DFT results

LDA on r2SCAN+rVV10 geometries gives an unsupported (001) nanosheet comprising 8 cationic layers of m-ZrO2 (P21/c) (double-sided H2O adsorption, 2 per side per 27 Å² cell) (remark: not checked against measurements) an energy relative to the bulk monoclinic (P21/c) phase and free H2O at 0 K of -81.2 meV per cation.
PBEsol on r2SCAN+rVV10 geometries predicts that an unsupported (-101) nanosheet comprising 8 cationic layers of m-HfO2 (P21/c) (double-sided H2O adsorption, 5 per side per 35 Å² cell) (remark: not checked against measurements) has an energy relative to the bulk monoclinic (P21/c) phase and free H2O at 0 K of -264.9 meV per cation.
r2SCAN+rVV10 predicts that an unsupported (-101) nanosheet comprising 8 cationic layers of m-Hf0.5Zr0.5O2 (P21/c) (Hf planes alternating with Zr planes, H2O coverage: 3 per 35 Å² cell on each face) (remark: not checked against measurements) has an energy relative to the bulk monoclinic (P21/c) phase and free H2O at 0 K of -73.9 meV per cation.